Simulation summary

## CoNiGa2 [P4/mmm], P4/mmm order with 33% unlike pairs
vdW-DF results
remark: doubtful: it includes the strain energy of another functional's geometry
relative energy taking the P4/mmm atomic ordering with 11% unlike-species pairs as zero: 7.805 meV/atom